| Crystal | Space group | System | experiment | Functional | Remark | Result |
|---|---|---|---|---|---|---|
| phi-AgIn2 | I4/mcm | -3% biaxial strain in the (001) plane | - | r²SCAN | - | minimum optical phonon frequency ω_min at the Γ point (imaginary modes negative) 45.79 cm⁻¹ |
| Ba4BiCl5 | Immm | - | - | HSE | - | m_e* 0.43 m₀ |
| CrNi3S4 | P-43m | - | - | MACE-MPA-0 (machine-learned potential) | - | incompressibility 57 GPa |
| Zr3MoW2Si3 | Amm2 | - | - | PET-OMat-S (machine-learned potential) | without LO-TO splitting | top zone-centre optical mode 414 cm⁻¹ |
| B4NPAs2 | Pm | - | - | HSE12 | - | calculated band gap E_g 1.16 eV |
| YRu2Ga3 | P6/mmm | - | - | OFR2 | - | atomic volume 16.7 Å3/atom |
| Li2GeMoN4 | I-4 | -1% biaxial strain in the (001) plane | - | r²SCAN | - | minimum optical phonon frequency ω_min at the Γ point (imaginary modes negative) 242.2 cm⁻¹ |
| Ba2Rh2Zn | R-3m | - | - | HISS | - | calculated band gap E_g 0.00 eV |
| VCu4 | C2/m | - | - | DFT-LDA | not the ground state | net spin moment 0.00 μ_B/atom |
| Sr2MgAl | R3m | - | - | GGA-PBEsol | - | single-crystal elastic constant C13 12.65 GPa; single-crystal elastic constant C33 10.60 GPa; single-crystal elastic constant C44 10.11 GPa; Drude ħω_p (rms average over x, y and z) 2.909 eV; basal-plane Drude plasma energy ħω_p 2.555 eV; Drude plasma frequency for light polarized along c 3.510 eV |
| In4BiSb3 | P-43m | +0.8% uniaxial strain along [001] | - | optB88-vdW | - | minimum optical phonon frequency ω_min at the Γ point (imaginary modes negative) 22.68 cm⁻¹ |
| Ni5Cu | P4/mmm | - | - | EAM (force field) | without LO-TO splitting | top zone-centre optical mode 314 cm⁻¹ |
| germanium dioxide (GeO2) | Pnma | - | GeO2 (rutile, P42/mnm): band gap = 4.68 eV | HSE | - | calculated band gap E_g 4.94 eV |
| SrCaPtCu | F-43m | on the lattice of SrCaPtAu | - | r²SCAN | - | mean nearest-neighbour distance 3.152 Å; ⟨d⟩ from the Cu site to its 8 NNs 3.152 Å |
| Zr2FeHg | P4/mmm | - | - | PBEsol+SOC | - | net spin moment 0.13 μ_B/atom |
| PbZrP2O8 | P-3m1 | - | - | HSE | - | calculated E_g (direct) 5.832 eV |